Computed values

LAK on r2SCAN geometries gives an O atom (bonded to 2 In and 2 Zn; 3.36 Å from the defect) at an O vacancy holding two H (charge +2; as one H on metal and a hydroxyl; the missing O was bonded to 2 In, 1 Ga and 1 Zn; nearest metals Ga at 1.9 Å, Zn at 2.1 Å, In at 2.3 Å, In at 2.5 Å and Zn at 3.3 Å) in melt-quenched amorphous InGaZnO4 (quench rate 3 K/ps) (remark: such values missed their lab check; a learned potential made the glass; the sign means little, as η is near 1) a quadrupole coupling C_Q of ¹⁷O of -1.42 MHz.